monoclinic In₂TiMoO₈ in No. 3, gap: HSE06, wavelength: 248, period: 100, width: 30, height: 150 | Meep, on r2SCAN with the gap of HSE06 | extinction ratio of the wire-grid polariser at a wavelength of 248 nm 27.7 dB | WGP transmission T (λ = 248 nm) 46 %